Computed values

With MACE-MPA-0 (machine-learned potential), we obtain for RbLi5O6 (Imm2, orthorhombic) (remark: doubtful: the cell and its end members may not have kept one structure) an energy relative to the composition-weighted average of RbO and LiO in their Immm forms of 84.02 meV atom⁻¹.